Calculated properties

Compound & Symmetry & Theory & Remark & Energy of mixing from CaC2N2S2 and CaC2N2Se2 in the C2/c structure [meV/atom] \\
\hline
triclinic Ca$_2$C$_4$N$_4$Se$_3$S & P1 & DFT (PBEsol) & doubtful: the cell and its end members may not have kept one structure & 1.680 \\